DFT results

According to rev-vdW-DF2//r2SCAN+rVV10, the reaction Hf(NEtMe)4 → C12H31HfN4* + H* (by C-H scission; Hf(NEtMe)4 = tetrakis(ethylmethylamido)hafnium) at a full inhibitor layer of butanal (bound by butanal → C4H7O* + ½ H2; 3.8 per nm²), less one molecule per cell, on bare Ru(0001) (1.57 nm² cell) (remark: not checked against measurements; the inhibitors move aside, over an unknown barrier) has an E<sub>TS</sub> relative to the separated reactants of -0.01 eV, an activation barrier relative to the adsorbed state of 0.96 eV, a ΔE‡ shift of the TS level by the inhibitor (inhibited − uninhibited, best site on each) of 2.70 eV and a ΔE<sub>r</sub> for forming the adsorbed products from the non-interacting reactants of -0.90 eV.

According to rev-vdW-DF2//r2SCAN+rVV10, the reaction O-H* + HfCpCl3 → O-Hf(C5H5)Cl2* + HCl (HfCpCl3 = trichloro(cyclopentadienyl)hafnium) on amorphous Al<sub>2</sub>O<sub>3</sub> with 7.2×10¹⁴ OH/cm² (supercell area of 1.11 nm²) (remark: r2SCAN+rVV10 missed its lab check on barriers; a higher saddle may lie on the way; a lower path may exist; one patch of a glass that a learned potential made; other bonds change too; the slab has a lower form) has an E<sub>TS</sub> relative to the separated reactants of -0.74 eV.